{"formula": "aqueous binding of C₃H₂O₄²⁻ to [Cu(H₂O)₆]²⁺ yielding [Cu(C₃H₂O₄)(H₂O)₃] + 3 H₂O", "case": "ligand, in any protonation state: malonate", "xc": "ωB97M-V/SMD//B3LYP-D4 with no outer waters", "remark": "this method missed its lab check; the method's mean absolute error on like measurements is 8.1 log units", "log10 of the association constant at 25 °C": 18.6, "standard Gibbs free energy of reaction at 25 °C [kJ/mol]": -106.1}
{"formula": "the aqueous equilibrium [Cu(H2O)4]⁺ + C10H12N2O8⁴⁻ ⇌ [Cu(C10H12N2O8)(H2O)]³⁻ + 3 H2O", "case": "ligand, in any protonation state: ethylenediaminetetraacetate", "xc": "LC-ωPBE-D3(BJ)/SMD//B3LYP-D4 with no outer waters", "remark": "the same calculation in ωB97M-V/SMD missed its lab check; the method's mean absolute error on like measurements is 8.8 log units", "log10 of the association constant at 25 °C": 24.7}